r2SCAN gives orthorhombic Ni2Ti3 (No. 47) an electrons per atom (filled shells, Ti 3d) of 3.0, a band centre from the Fermi level (filled shells, Ti 3d) of -1.82 eV, an electrons per atom (filled shells, Ni 3d) of 8.8 and a band centre from the Fermi level (filled shells, Ni 3d) of -2.55 eV.